Simulation summary

Mo2NbB4 (space group #71) by DFT (r2SCAN) -> electrons per atom (filled shells, Nb 4d) 4.1, band centre from the Fermi level (filled shells, Nb 4d) -4.54 eV, electrons per atom (filled shells, Mo 4d) 5.1, band centre from the Fermi level (filled shells, Mo 4d) -3.78 eV, electrons per atom (filled shells, B 2p) 2.4, band centre from the Fermi level (filled shells, B 2p) -5.74 eV